Calculated properties

Within r2SCAN ΔSCF on r2SCAN+rVV10 geometries, a surface Ru atom (bonded to 9 Ru, and to Cl of the adsorbate; level with the adsorbate-free surface's top heavy atom; one of 3 alike) beside reacted SiMe3Cl (split into C3H9Si (on Ru) and Cl (on Ru)) on adsorbate-free Ru(0001) (surface coverage 0.99 nm⁻²) (remark: its lab check passed, but had no case like this; other products may be lower) is found to have a Ru 3d5/2 core-level binding energy relative to E_F (calibrated against one experimental peak) of 279.71 eV, a binding energy offset of the ruthenium 3d5/2 photoemission peak from the substrate's own peak of -0.28 eV, a Ru 3d5/2 core-level shift excluding final-state screening, relative to the same line of the substrate of -0.21 eV and a relaxation contribution to the Ru 3d5/2 chemical shift with respect to the substrate peak of -0.07 eV.